## β-Ga2O3 (C2/m), C on O's site, charge +3, spin 1/2, on the O site with 3 Ga at a mean 1.91 Å, about C1 symmetry, nucleus: O with 1 C at 1.37 Å and 2 Ga at 1.94 to 2.20 Å, 1.37 Å from the atom with the most spin
r2SCAN on HSE06 geometries results
remark: this charge is never the stable one
¹⁷O quadrupole coupling constant: -6.77 MHz
spin-up minus spin-down electron count in the atom's Voronoi cell: 0.077 electrons

## splitting of chemisorbed SiCl₂F₂ into adsorbed SiClF₂ and a chlorine adatom on Si-terminated NiSi₂(111)
optB88-vdW//rev-vdW-DF2 results
remark: not checked against measurements
surface reaction energy ΔE, each adsorbate in its own cell: -0.87 eV

## isolated slab with 8 metal-atom layers built from bulk ferroelectric Pca21 ZrO₂ in the (011) orientation, polar axis ∥ c, 3 O removed and 3 NH put in instead at each surface of a 38 Å² cell
r2SCAN+rVV10 results
remark: not checked against measurements; it may have no barrier to the lower form; only metastable
mean length of the bonds from NH to its 3 coordinating metal ions at the positive polar termination: 2.26 Å
mean q_Bader of NH bound to 3 cations (P+ surface): -1.22 e
mean length of the bonds from NH₂ to its 2 coordinating metal ions at the positive polar termination: 2.38 Å
mean q_Bader of NH₂ bound to 2 cations (P+ surface): -0.67 e
average M–O_3c bond length on the positive polar face: 2.15 Å
average Bader charge of 3-fold coordinated O on the positive polar surface: -1.35 e

## H-terminated Ge(001)-(2×1), reaction SiH2Cl2(g) + H* → SiH2Cl* + HCl(g) (exchange with a surface group; the two bonds swap partners) at a surface Ge atom, cell cross-section 2.56 nm² parallel to the surface
transition-state theory on ωB97M-V//r2SCAN+rVV10 with a CCSD(T) cluster correction results
remark: not checked against measurements
log10(rate/s⁻¹) per free site from the gas at 1 Torr, 300 °C: -12.1
log10(rate/s⁻¹) per free site from the gas at 1 Torr, 400 °C: -10.0
log10(rate/s⁻¹) per free site from the gas at 1 Torr, 500 °C: -8.3
log₁₀ of the first-order rate constant for reaction from the adsorbed state, in s⁻¹, at 300 °C: -3.9
log₁₀ of the first-order rate constant for reaction from the adsorbed state, in s⁻¹, at 400 °C: -1.4
log₁₀ of the first-order rate constant for reaction from the adsorbed state, in s⁻¹, at 500 °C: 0.5

## HfZrO₄ (Pc, #7), W_Hf, ordered alloy, lowest-energy configuration for each charge state
HSE06 hybrid DFT results
remark: the supercell may bias an open shell's anisotropy; not checked against measurements
change in defect formation energy at -1.5% volumetric strain under hydrostatic deformation, charge state 0: -52 meV
change in defect formation energy at +1.5% volumetric strain under hydrostatic deformation, charge state 0: 53 meV
formation enthalpy change of the defect in charge state 0 with -2% equibiaxial strain in the (001) plane: -108 meV
formation enthalpy change of the defect in charge state 0 with +2% equibiaxial strain in the (001) plane: 95 meV
ΔE^f (q = 0, σ ∥ [100], ε = -1%): -24 meV
ΔE^f (q = 0, σ ∥ [100], ε = +1%): 20 meV

## Ni₃Si (Pm-3m, #221), off-center O on the Ni site
r2SCAN + defect scattering theory results
remark: not checked against measurements
Δρ_0/c in the dilute limit: 59.8 μΩ cm per at.%

## the reaction CH3C(N)NC(CH2)O* → CH3C(N)NCCH2* + O* on Cu(111)
optB88-vdW//rev-vdW-DF2 results
remark: not checked against measurements
surface reaction energy ΔE, each adsorbate in its own cell: 1.02 eV

## amorphous Ga-Zn oxide (Ga:Zn = 1:5), O atom (bonded to 1 Ga and 2 Zn; 3.74 Å from the defect) at an O vacancy holding one H (charge +1; as H on metal; the missing O was bonded to 1 Ga and 3 Zn; nearest metals Zn at 1.5 Å, Zn at 2.1 Å, Zn at 2.1 Å, Ga at 2.4 Å and Zn at 3.4 Å)
HSE06 on r2SCAN geometries results
remark: such values missed their lab check; a learned potential made the glass
electric quadrupole coupling constant C_Q of the O-17 nucleus: 5.50 MHz

## a-SiO₂ (4.1 OH/nm²), band of the Si-O stretch of O bonded to Hf and Si (one mode per cell) at the reacting site after the step O-H* + Hf(NEtMe)4 → O-Hf(NEtMe)3* + HNEtMe, cell covering 1.5 square nanometres
rev-vdW-DF2 results
remark: one small patch, and a learned potential made the glass; the product may have lower forms
mean length of the bonds involved in the stretch: 1.607 Å

## BaPb (Cmcm), r2SCAN structure, axes c < a < b
r2SCAN + SOC + Boltzmann transport with a constant relaxation time results
remark: the same calculation in r2SCAN missed its lab check on Hall coefficients for a constant mean free path; a component's sign depends on the scattering that is assumed; so anisotropic that a polycrystal's value can lie far from the mean
normal Hall coefficient at 295 K (low field along a, negative for n-type conduction): -43.3 ×10⁻¹⁰ m³/C
low-field ordinary Hall constant at 295 K for a field applied along the b direction (positive if hole-like): 6.08 ×10⁻¹⁰ m³/C
low-field ordinary Hall coefficient R_H at 295 K for B ∥ c: -27.9 ×10⁻¹⁰ m³/C
ordinary R_H at 295 K (low-field limit, directional average, negative if electron-like): -21.7 ×10⁻¹⁰ m³/C

## clean (110) facet of W, bis(ethylcyclopentadienyl)ruthenium adsorbed on a full inhibitor layer of trimethoxy(propyl)silane (bound by Si(nPr)(OMe)3 → SiC5H13O2* + CH2O* + ½ H2; 2.0 per nm²), less one molecule per cell,, cell footprint 1.48 nm²
transition-state theory on optB88-vdW//r2SCAN+rVV10 results
remark: not checked against measurements; the reference layer relaxed to a lower form; with estimated vibrations
Arrhenius activation energy of molecular desorption at 250 °C: 1.93 eV
common logarithm of k_des in s⁻¹ for the molecularly adsorbed species leaving intact at 150 °C: -4.3
common logarithm of k_des in s⁻¹ for the molecularly adsorbed species leaving intact at 250 °C: 0.1
common logarithm of k_des in s⁻¹ for the molecularly adsorbed species leaving intact at 350 °C: 3.1

## otherwise H-terminated Si(001)-(2×1), reaction SiH4(g) → SiH3* + H* (dissociative adsorption) at neighbouring atoms of two dimers in one row (bare Si and bare Si), cell cross-section 2.36 nm² parallel to the surface
rev-vdW-DF2//r2SCAN+rVV10 results
remark: r2SCAN+rVV10 missed its lab check on barriers; the saddle may be that of another motion
activation barrier relative to the adsorbed state: 0.00 eV
transition-state energy relative to the separated reactants: -0.30 eV
activation energy for the back reaction: 2.16 eV
overall reaction barrier, maximum energy rise from any state to a subsequent state: 0.00 eV

## pristine amorphous InGaZnO₄ surface, etch step *GaF2 + HF(g) → *GaF2-F + H (on 1 O) (HF splitting its H-F bond; once the site has reacted with 2 HF), simulation cell with a 1.16 nm² cross-section parallel to the surface
r2SCAN+rVV10 results
remark: one patch of a glass that a learned potential made
gallium-fluorine distance in the transition-state geometry, for the bond that forms: 2.09 Å
r(F-H) at the TS, bond broken: 1.20 Å
lower bound on the imaginary frequency of the transition state: 319 cm-1

## non-crystalline In-Ga oxide of metal composition In:Ga = 1:1, O atom (bonded to 3 In; to 3 In and 1 Ga without the defect; 2.95 Å from the defect) at an O vacancy holding one H (charge -1; as H on metal; the missing O was bonded to 3 In; nearest metals In at 1.6 Å, In at 2.1 Å, Ga at 3.1 Å, In at 3.5 Å and In at 3.6 Å)
LAK on r2SCAN geometries results
remark: such values missed their lab check; a learned potential made the glass; it may ionize in a larger cell; metals trap two of the electrons, and in HSE06 such forms are almost never as stable as charge +1
electric quadrupole coupling constant C_Q of the O-17 nucleus: 4.20 MHz

## Au (Fm-3m, #225), isolated [111] wire in vacuum, 0.99 nm in diameter,, longitudinal transport at 300 K, 31 atoms per period
PBEsol + non-self-consistent spin-orbit coupling on rescaled r2SCAN geometries results
remark: not checked against measurements
ballistic conductance G_b: 7.21 G₀
Sharvin conductance per unit area: 0.749 ×10¹⁵ S/m²
ballistic conductance per area normalized to the bulk value: 0.877
conductivity ratio σ/σ_bulk assuming equal, constant relaxation times: 0.473

## O_i defect in amorphous Ga-Zn oxide, cation ratio Ga:Zn = 1:1, site hosting a peroxide anion at net defect charge 0, cation–O distances 1.88 Å (Ga) and 1.99 Å (Zn) for one atom, 1.98 and 1.98 Å (both Zn) for the other
HSE06 hybrid DFT results
remark: a learned potential made the glass; not checked against measurements, and a related check on crystals missed; one site in one model
(0/−2) transition level above the valence band: 1.57 eV